Computed values

HSE06 gives Li3Tl in Fm-3m (+1% biaxial strain in the (111) plane) a lowest optical phonon frequency at Γ (imaginary shown as negative) of 176.9 1/cm.

r2SCAN gives rhombohedral Cd3Mg4S6Se in R3m, No. 160 a lowest optical phonon frequency at Γ (imaginary shown as negative) of 26.29 1/cm, a relative permittivity εr (electronic contribution, averaged over directions) of 4.490, a directionally averaged long-wavelength refractive index of 2.119 and an optical birefringence (extraordinary minus ordinary) of -0.011.

HSE12s gives SrTaIr in P4/nmm a lowest optical phonon frequency at Γ (imaginary shown as negative) of 79.42 1/cm.

PBEsol gives monoclinic scandium(III) selenide in P2_1/m, No. 11 a lowest optical phonon frequency at Γ (imaginary shown as negative) of 64.11 1/cm.

PBEsol predicts that monoclinic RbTlCuAuI4 in C2, No. 5 (-0.5% uniaxial strain along [100]) has a lowest optical phonon frequency at Γ (imaginary shown as negative) of 19.62 1/cm.

PBEsol gives tetragonal CaYS2 in P4/mmm, No. 123 a lowest optical phonon frequency at Γ (imaginary shown as negative) of 121.6 1/cm, a basal-plane ρe-ph at 300 K of 16.70 μΩ·cm, a phonon-induced electrical resistivity in the c direction at 300 K of 14.65 μΩ·cm, an electron-phonon coupling constant λ of 0.291 and an electron mean free path at 300 K of 11.09 nm.

optB88-vdW predicts that cubic Hf3SnC in Pm-3m, No. 221 has a lowest optical phonon frequency at Γ (imaginary shown as negative) of 110.6 1/cm.

PBEsol gives tetragonal Zr2PdSb3 in P-4m2, No. 115 (+3% biaxial strain in the (001) plane) a lowest optical phonon frequency at Γ (imaginary shown as negative) of 56.10 1/cm.

PET-MAD-S 1.6 (machine-learned potential) gives triclinic InGaTeS5 in P1, No. 1 a lowest optical phonon frequency at Γ (imaginary shown as negative) of 52.94 1/cm.

PBEsol predicts that tetragonal Ti3RhZn2 in P4mm, No. 99 has a lowest optical phonon frequency at Γ (imaginary shown as negative) of 125.2 1/cm, a basal-plane ρe-ph at 300 K of 59.33 μΩ·cm, a phonon-induced electrical resistivity in the c direction at 300 K of 281.3 μΩ·cm, an electron-phonon coupling constant λ of 0.509 and an electron mean free path at 300 K of 2.434 nm.

HSE06 predicts that orthorhombic Ti3Al5 in Pmmm, No. 47 has a lowest optical phonon frequency at Γ (imaginary shown as negative) of 192.6 1/cm.

PBEsol predicts that orthorhombic MgLuNO in Pmc2_1, No. 26 (on the lattice of MgLaNO) has a lowest optical phonon frequency at Γ (imaginary shown as negative) of 91.70 1/cm, a relative permittivity εr (electronic contribution, averaged over directions) of 5.027 and a directionally averaged long-wavelength refractive index of 2.242.